Computed values

* a-HfO$_2$ (6.7 OH/nm²), reaction C2H5* → C2H4 + H* at a full inhibitor layer of iodoethane (bound by EtI → C2H5* + I*; 1.7 per nm²), surface cell area 1.19 nm²: transition-state theory on HSE06-D3(BJ)//r2SCAN+rVV10 (remark: r2SCAN+rVV10 missed its lab check on layers' densities and losses; one patch of a glass that a learned potential made) lg(r$_{net}$ / s⁻¹) per site, competing pathways excluded, T = 150 °C -12.4, lg(r$_{net}$ / s⁻¹) per site, competing pathways excluded, T = 250 °C -7.6, lg(r$_{net}$ / s⁻¹) per site, competing pathways excluded, T = 350 °C -4.2, lg(r$_{net}$ / s⁻¹) per site, competing pathways excluded, T = 450 °C -1.8
* TiN(111) ending in a complete oxygen layer at the would-be nitrogen sites, with every third O atom bonded to H, reaction O-H* + RuO4 → O* and (RuO4·H)*, 0.93 nm² supercell, gas pressure 10 Pa: transition-state theory on rev-vdW-DF2//r2SCAN+rVV10 (remark: this method missed its lab check on sticking probabilities; includes a rearrangement of the surface) lg(r$_{net}$ / s⁻¹) per site, competing pathways excluded, T = 150 °C 4.3, lg(r$_{net}$ / s⁻¹) per site, competing pathways excluded, T = 250 °C 4.3, lg(r$_{net}$ / s⁻¹) per site, competing pathways excluded, T = 350 °C 4.2, lg(r$_{net}$ / s⁻¹) per site, competing pathways excluded, T = 450 °C 4.2
* clean W(110), reaction Mo(NtBu)2(NMe2)2 → Mo(NtBu)2(NMe2)* + NMe2* (Mo(NtBu)2(NMe2)2 = bis(tert-butylimido)bis(dimethylamido)molybdenum) at a full inhibitor layer of (dimethylamino)trimethylsilane (bound by SiMe3(NMe2) → SiC5H14N* + ½ H2; 2.0 per nm²), less one molecule per cell,, 1.48 nm² supercell, gas pressure 10 Pa: transition-state theory on optB88-vdW//r2SCAN+rVV10 (remark: not checked against measurements; an unconfirmed saddle; the inhibitors move aside, over an unknown barrier; the product can fall back, so it assumes a further step that takes 1 s; with estimated vibrations) lg(r$_{net}$ / s⁻¹) per site, competing pathways excluded, T = 150 °C 0.5, lg(r$_{net}$ / s⁻¹) per site, competing pathways excluded, T = 250 °C 0.4, lg(r$_{net}$ / s⁻¹) per site, competing pathways excluded, T = 350 °C 0.4
* a-Al$_2$O$_3$ (7.2 OH/nm²), reaction PhCOOH → C7H5O2* + H* (by O-H scission; PhCOOH = benzoic acid), 1.11 nm² supercell, gas pressure 10 Pa: transition-state theory on ωB97M-V//r2SCAN+rVV10 (remark: r2SCAN+rVV10 missed its lab check on sticking probabilities; includes a surface proton's move; one patch of a glass that a learned potential made; other bonds change too; the product can fall back, so it assumes a further step that takes 1 s; the slab has a lower form) lg(r$_{net}$ / s⁻¹) per site, competing pathways excluded, T = 150 °C 1.8, lg(r$_{net}$ / s⁻¹) per site, competing pathways excluded, T = 250 °C 1.3, lg(r$_{net}$ / s⁻¹) per site, competing pathways excluded, T = 350 °C -0.8, lg(r$_{net}$ / s⁻¹) per site, competing pathways excluded, T = 450 °C -2.6
* amorphous Ta2O5 with 4.7 OH per nm², reaction O-H* + HfCl4 → O-HfCl3* + HCl at a full inhibitor layer of butylphosphonic acid (bound by BuPO3H2 + OH* → PC4H10O3* + H2O; 4.7 per nm²), less one molecule per cell,, 1.27 nm² cell, gas at 10 Pa: transition-state theory on optB88-vdW//r2SCAN+rVV10 (remark: not checked against measurements; an unconfirmed saddle; one patch of a glass that a learned potential made; the reference layer relaxed to a lower form; the slab has a lower form; with estimated vibrations) lg(r$_{net}$ / s⁻¹) per site, competing pathways excluded, T = 150 °C -12.8, lg(r$_{net}$ / s⁻¹) per site, competing pathways excluded, T = 250 °C -7.9, lg(r$_{net}$ / s⁻¹) per site, competing pathways excluded, T = 350 °C -4.8
* bare Ru(0001), reaction Ru(C6H6)(chd) → C12H13Ru* + H* (by C-H scission; Ru(C6H6)(chd) = (benzene)(1,3-cyclohexadiene)ruthenium) at a full inhibitor layer of butanethiol (bound by BuSH → C4H9S* + ½ H2; 5.7 per nm²), less one molecule per cell,, 1.57 nm² cell, gas at 10 Pa: transition-state theory on r2SCAN+rVV10 (remark: not checked against measurements; an unconfirmed saddle; assumes that the H is carried off; with estimated vibrations) lg(r$_{net}$ / s⁻¹) per site, competing pathways excluded, T = 150 °C -8.6, lg(r$_{net}$ / s⁻¹) per site, competing pathways excluded, T = 250 °C -7.2, lg(r$_{net}$ / s⁻¹) per site, competing pathways excluded, T = 350 °C -6.2
* H-passivated Si(100)-2×1 with each dimer atom bonded to one H, reaction Si-H* + Hf(MeCp)2Me(OMe) → Si-Hf(MeCp)2(OMe)* + CH4 (Hf(MeCp)2Me(OMe) = methoxo(methyl)bis(methylcyclopentadienyl)hafnium), 1.18 nm² supercell, gas pressure 10 Pa: transition-state theory on optB88-vdW//r2SCAN+rVV10 (remark: r2SCAN+rVV10 missed its lab check on sticking probabilities; with estimated vibrations) lg(r$_{net}$ / s⁻¹) per site, competing pathways excluded, T = 150 °C -8.6, lg(r$_{net}$ / s⁻¹) per site, competing pathways excluded, T = 250 °C -7.3, lg(r$_{net}$ / s⁻¹) per site, competing pathways excluded, T = 350 °C -6.3, lg(r$_{net}$ / s⁻¹) per site, competing pathways excluded, T = 450 °C -5.7
* a-SiO$_2$ (4.1 OH/nm²), reaction O-H* + SiMe3(NHSiMe3) → O-SiMe3* + SiMe3(NH2) (SiMe3(NHSiMe3) = hexamethyldisilazane), 1.45 nm² supercell, gas pressure 10 Pa: transition-state theory on HSE06-D3(BJ)//r2SCAN+rVV10 (remark: r2SCAN+rVV10 missed its lab check on sticking probabilities; one patch of a glass that a learned potential made; the reference surface relaxed to a lower form; the slab has a lower form) lg(r$_{net}$ / s⁻¹) per site, competing pathways excluded, T = 150 °C 2.7, lg(r$_{net}$ / s⁻¹) per site, competing pathways excluded, T = 250 °C 1.7, lg(r$_{net}$ / s⁻¹) per site, competing pathways excluded, T = 350 °C 0.9, lg(r$_{net}$ / s⁻¹) per site, competing pathways excluded, T = 450 °C 0.3
* β-Si$_3$N$_4$(0001) with 6.0 OH/nm² and 6.0 NH/nm², reaction Mo(cht)(CO)3 → Mo(cht)(CO)2* + CO (Mo(cht)(CO)3 = tricarbonyl(cycloheptatriene)molybdenum), 1.50 nm² supercell, gas pressure 10 Pa: transition-state theory on optB88-vdW//r2SCAN+rVV10 (remark: r2SCAN+rVV10 missed its lab check on sticking probabilities; a higher saddle may lie on the way; the slab has a lower form) lg(r$_{net}$ / s⁻¹) per site, competing pathways excluded, T = 150 °C -9.0, lg(r$_{net}$ / s⁻¹) per site, competing pathways excluded, T = 250 °C -7.6, lg(r$_{net}$ / s⁻¹) per site, competing pathways excluded, T = 350 °C -6.7, lg(r$_{net}$ / s⁻¹) per site, competing pathways excluded, T = 450 °C -5.9
* a-Si$_2$N$_2$O surface with 1.7 NH$_2$ nm⁻², 3.4 OH nm⁻² and 3.4 NH nm⁻², reaction O-[C3H9Si]* + HfCl4 → O-HfCl3* + [C3H9Si]Cl at a full inhibitor layer of (dimethylamino)trimethylsilane (bound by SiMe3(NMe2) + H* → SiC3H9* + C2H7N; 2.5 per nm²), 1.18 nm² supercell, gas pressure 10 Pa: transition-state theory on HSE06-D3(BJ)//r2SCAN+rVV10 (remark: not checked against measurements; its edge-sharing tetrahedra may be unusually reactive; one patch of a glass that a learned potential made; the slab has a lower form; with estimated vibrations) lg(r$_{net}$ / s⁻¹) per site, competing pathways excluded, T = 150 °C -17.4, lg(r$_{net}$ / s⁻¹) per site, competing pathways excluded, T = 250 °C -14.3, lg(r$_{net}$ / s⁻¹) per site, competing pathways excluded, T = 350 °C -12.3
* Cu2O(100) with 5.6 bridging OH per nm² (a model of copper's native oxide), carrying the product of O-H* + Ru(PhEt)(Et-chd) → O-Ru(PhEt)(Et-chd·H)*, reaction Ru(PhEt)(Et-chd·H)* + H2 → RuH(PhEt)* + Et-chd·H2, 1.43 nm² supercell, gas pressure 10 Pa: transition-state theory on HSE06-D3(BJ)//r2SCAN+rVV10 (remark: not checked against measurements; a lower path may exist; a spin crossing wasn't calculated; an unconfirmed saddle; its electronic state is in doubt; the path was followed in a higher electronic state; the saddle may be that of another motion; with estimated vibrations) lg(r$_{net}$ / s⁻¹) per site, competing pathways excluded, T = 150 °C -7.3, lg(r$_{net}$ / s⁻¹) per site, competing pathways excluded, T = 250 °C -5.2, lg(r$_{net}$ / s⁻¹) per site, competing pathways excluded, T = 350 °C -3.7, lg(r$_{net}$ / s⁻¹) per site, competing pathways excluded, T = 450 °C -2.6
* bare Mo(110), reaction Mo(CO)6 → Mo(CO)5* + CO* at a full inhibitor layer of trimethylamine (bound by NMe3 → C3H8N* + ½ H2; 3.3 per nm²), less one molecule per cell,, 1.54 nm² cell, gas at 10 Pa: transition-state theory on optB88-vdW//r2SCAN+rVV10 (remark: not checked against measurements; from a constrained structure, not a true saddle; the inhibitors move aside, over an unknown barrier; with estimated vibrations) lg(r$_{net}$ / s⁻¹) per site, competing pathways excluded, T = 150 °C 4.2, lg(r$_{net}$ / s⁻¹) per site, competing pathways excluded, T = 250 °C 4.2, lg(r$_{net}$ / s⁻¹) per site, competing pathways excluded, T = 350 °C 4.1